AlN(10-10), with one OH on each top Al and one H on each top N, after adsorbing 1.1 HF per nm² (0.93 nm² cell) was studied in r²SCAN+rVV10 (remark: a rebuilt layer, which a real surface needn't reach; from a provisional projection; the starting surface has a lower form), where its mean H-N ICOHP for added H bonded to 1 N equals -8.78 eV and its mean ICOBI per H–N bond, added H with 1 N neighbors equals 0.90.